Simulation summary

According to r2SCAN, FeAl in Pm$\bar{3}$m (under (110)[001] shear, all other stress components relaxed) (remark: a lower, probably false magnetic state was set aside; run without spin, though a magnetic state lies lower at the highest stress) has a stiffness of the softest long-wavelength acoustic mode at a shear strain of 14% of 54.9 GPa. According to r2SCAN, AlSb in F$\bar{4}$3m (under (111)[1$\bar{1}$0] shear, all other stress components relaxed) has a stiffness of the softest long-wavelength acoustic mode at a shear strain of 28% of 2.6 GPa. According to r2SCAN, PtAl2 in Fm-3m (fluorite-type structure, in shear on (110) along [1-10], other stresses relaxed) has a stiffness of the softest long-wavelength acoustic mode at a shear strain of 10.5% of 12.3 GPa. At the r2SCAN level, Hf in P6$_3$/mmc (under (0001)[2$\bar{1}$$\bar{1}$0] shear, all other stress components relaxed) shows a stiffness of the softest long-wavelength acoustic mode at a shear strain of 17.5% of 2.2 GPa. At the r2SCAN level, AlN in F$\bar{4}$3m (under uniaxial tension along [111], all other stress components relaxed) shows a minimum eigenvalue of the acoustic tensor at 12.5% tensile strain of 50.0 GPa. At the r2SCAN level, GaN in F$\bar{4}$3m (under uniaxial tension along [110], all other stress components relaxed) shows a minimum eigenvalue of the acoustic tensor at 22.5% tensile strain of 9.1 GPa. According to r2SCAN, WC in P-6m2 (WC-type structure, in shear on (11-22) along [11-2-3], other stresses relaxed) has a stiffness of the softest long-wavelength acoustic mode at a shear strain of 24.5% of 72.1 GPa. At the r2SCAN level, ZnS in F$\bar{4}$3m (under (111)[11$\bar{2}$] shear, all other stress components relaxed) shows a stiffness of the softest long-wavelength acoustic mode at a shear strain of 49% of 4.3 GPa. At the r2SCAN level, NiSi2 in Fm-3m (fluorite-type structure, in shear on (001) along [100], other stresses relaxed) shows a stiffness of the softest long-wavelength acoustic mode at a shear strain of 17.5% of 20.1 GPa. At the r2SCAN level, ZrN in Fm$\bar{3}$m (biaxial tension, ε$_{xx}$ = ε$_{yy}$, σ$_{zz}$ = 0, z ⊥ (100)) shows a lowest Christoffel eigenvalue ρv² over all propagation directions (8% biaxial strain) of 68.6 GPa. At the r2SCAN level, Sn in I4$_1$/amd (A5 (β-Sn) structure, shear system (110)[001], other stress components free to relax) (remark: past the first instability in r2SCAN) shows a stiffness of the softest long-wavelength acoustic mode at a shear strain of 10.5% of -7.0 GPa. According to r2SCAN, CuBe in Pm-3m (in tension along [111], other stresses relaxed) has a minimum eigenvalue of the acoustic tensor at 7.5% tensile strain of 20.4 GPa and a minimum eigenvalue of the acoustic tensor at 10% tensile strain of 14.7 GPa. According to r2SCAN, MgAl$_2$O$_4$ in Fd$\bar{3}$m (spinel lattice, [1$\bar{1}$0] shear in the (111) plane, with all other stresses relaxed) (remark: past the first instability in r2SCAN) has a stiffness of the softest long-wavelength acoustic mode at a shear strain of 28% of 40.5 GPa, a stiffness of the softest long-wavelength acoustic mode at a shear strain of 31.5% of 46.3 GPa, a stiffness of the softest long-wavelength acoustic mode at a shear strain of 35% of 39.7 GPa and a stiffness of the softest long-wavelength acoustic mode at a shear strain of 38.5% of 20.5 GPa. At the r2SCAN level, V$_2$AlC in P6$_3$/mmc (MAX phase, (0001)[2$\bar{1}$$\bar{1}$0] shear, other stresses relaxed) shows a stiffness of the softest long-wavelength acoustic mode at a shear strain of 12.2% of 52.2 GPa. At the r2SCAN level, TiO$_2$ in I4$_1$/amd (anatase, shear system (011)[100], all other stress components zero) shows a stiffness of the softest long-wavelength acoustic mode at a shear strain of 14% of 20.9 GPa. According to r2SCAN, Be in P6$_3$/mmc (under uniaxial tension along [2$\bar{1}$$\bar{1}$0], all other stress components relaxed) has a minimum eigenvalue of the acoustic tensor at 12.5% tensile strain of 16.8 GPa.